{"compound": "bromargyrite (AgBr)", "method": "r2SCANh", "zone-center TO phonon frequency [cm^-1]": 80.9, "observed": "zone-centre TO phonon 79.63 cm⁻¹"}
{"compound": "rock-salt PbS", "method": "HSE06+D3", "zone-center TO phonon frequency [cm^-1]": 77.9, "observed": "zone-centre TO phonon 65 cm⁻¹ (cubic)"}
{"compound": "zinc-blende InAs", "space_group": "F-43m", "method": "vdW-DF2", "zone-center TO phonon frequency [cm^-1]": 181, "observed": "zone-centre TO phonon 220 cm⁻¹ (298 K, X-ray thermal diffuse scattering)"}
{"compound": "rock-salt KF", "method": "HSE06", "zone-center TO phonon frequency [cm^-1]": 175, "observed": "zone-centre TO phonon 191 cm⁻¹ (300 K, absorption spectra)"}
{"compound": "Mn₃O₄", "space_group": "I4₁/amd", "method": "PBEsol+U, on the crystal relaxed again in that, with a U of 3.9 eV on Mn", "remark": "the highest polar mode's", "zone-center TO phonon frequency [cm^-1]": 591}
{"compound": "1T-PtS₂", "method": "PBE", "remark": "it relaxed far from the starting structure; the highest polar mode's", "zone-center TO phonon frequency [cm^-1]": 317}
{"compound": "rock-salt NaF", "method": "r2SCAN-L", "zone-center TO phonon frequency [cm^-1]": 262, "observed": "zone-centre TO phonon 245 cm⁻¹ (rock-salt, far-IR reflectance)"}
{"compound": "fluorite CdF2", "space_group": "Fm-3m", "method": "HSE06+D3", "zone-center TO phonon frequency [cm^-1]": 217, "observed": "zone-centre TO phonon 202 cm⁻¹ (fluorite, single crystal, 295 K)"}
{"compound": "CsCl-type CsI", "space_group": "Pm-3m", "method": "MS2", "zone-center TO phonon frequency [cm^-1]": 54.7, "observed": "zone-centre TO phonon 63.7 cm⁻¹ (table mostly at 300 K)"}
{"compound": "ZrS₃", "space_group": "P2₁/m", "method": "r2SCANh", "remark": "the highest polar mode's", "zone-center TO phonon frequency [cm^-1]": 551}
{"compound": "rock-salt NaBr", "space_group": "Fm-3m", "method": "LDA", "zone-center TO phonon frequency [cm^-1]": 153, "observed": "zone-centre TO phonon 134 cm⁻¹ (infrared reflectivity oscillator fit)"}
{"compound": "B1 CrN", "method": "HSEsol", "zone-center TO phonon frequency [cm^-1]": 433}
{"compound": "zinc-blende ZnS", "method": "r2SCAN+D3", "zone-center TO phonon frequency [cm^-1]": 281, "observed": "zone-centre TO phonon 271 cm⁻¹ (cubic, 298 K, Raman scattering)"}
{"compound": "rock-salt TmTe", "space_group": "Fm-3m", "system": "4f electrons in the valence", "method": "HSE06", "zone-center TO phonon frequency [cm^-1]": 101, "observed": "zone-centre TO phonon 115 cm⁻¹ (IR reflectivity)"}
{"compound": "BiTeI", "space_group": "P3m1", "method": "r2SCANh", "remark": "the highest polar mode's", "zone-center TO phonon frequency [cm^-1]": 153}
{"compound": "rock-salt NbC", "space_group": "Fm3̄m", "method": "vdW-DF3-opt2", "zone-center TO phonon frequency [cm^-1]": 532, "observed": "zone-centre TO phonon 17 THz, or 567 cm⁻¹ (zone-centre optical mode, TO and LO not distinguished)"}
{"compound": "gamma-CuBr", "space_group": "F4̄3m", "method": "r2SCANh", "zone-center TO phonon frequency [cm^-1]": 133, "observed": "zone-centre TO phonon 133 cm⁻¹ (zincblende, single crystal, Raman scattering)"}
{"compound": "B1 KBr", "method": "r2SCAN+D3", "zone-center TO phonon frequency [cm^-1]": 123, "observed": "zone-centre TO phonon 114 cm⁻¹"}
{"compound": "rock-salt KCl", "space_group": "Fm3̄m", "method": "PET-OMat, harmonic, on a structure that the potential relaxed and DFT didn't", "zone-center TO phonon frequency [cm^-1]": 125, "observed": "zone-centre TO phonon 4.47 THz"}
{"compound": "1T-ZrSe2", "space_group": "P-3m1", "method": "HSE06", "remark": "the highest polar mode's", "zone-center TO phonon frequency [cm^-1]": 259}
{"compound": "wurtzite ZnO", "space_group": "P63mc", "method": "PBEsol", "remark": "the highest polar mode's", "zone-center TO phonon frequency [cm^-1]": 390, "observed": "zone-centre TO phonon 380 cm⁻¹ (wurtzite, A1, bulk sample, Raman spectroscopy)"}
{"compound": "tetragonal BiOCl", "space_group": "P4/nmm", "method": "revPBE+D3", "remark": "the highest polar mode's", "zone-center TO phonon frequency [cm^-1]": 466}
{"compound": "spinel ZnGa2O4", "space_group": "Fd-3m", "method": "BLYP", "remark": "the highest polar mode's", "zone-center TO phonon frequency [cm^-1]": 496}
{"compound": "rock-salt CaSe", "space_group": "Fm3̄m", "method": "B3LYP", "zone-center TO phonon frequency [cm^-1]": 164, "observed": "zone-centre TO phonon 168 cm⁻¹"}
{"compound": "rock-salt LiBr", "method": "r2SCANh", "zone-center TO phonon frequency [cm^-1]": 156, "observed": "zone-centre TO phonon 170.9 cm⁻¹ (300 K)"}
{"compound": "zinc-blende CuI", "method": "vdW-DF3-opt2", "zone-center TO phonon frequency [cm^-1]": 133, "observed": "zone-centre TO phonon 16.5 meV"}
{"compound": "ZnMn2O4", "space_group": "I41/amd", "method": "HSE06", "remark": "the highest polar mode's", "zone-center TO phonon frequency [cm^-1]": 624}
{"compound": "monoclinic GaTe", "space_group": "C2/m", "method": "RPBE", "remark": "it relaxed far from the starting structure; the highest polar mode's", "zone-center TO phonon frequency [cm^-1]": 254}
{"compound": "chalcopyrite CuFeS₂", "method": "HSE06", "remark": "the highest polar mode's", "zone-center TO phonon frequency [cm^-1]": 357}
{"compound": "delafossite LaCuO₂", "space_group": "R3̄m", "method": "r2SCAN+D3", "remark": "the highest polar mode's", "zone-center TO phonon frequency [cm^-1]": 625}
{"compound": "PbFCl-type BiOBr", "method": "PBE", "remark": "it relaxed far from the starting structure; the highest polar mode's", "zone-center TO phonon frequency [cm^-1]": 464}
{"compound": "chalcostibite CuSbS₂", "method": "PBE", "remark": "the highest polar mode's", "zone-center TO phonon frequency [cm^-1]": 321}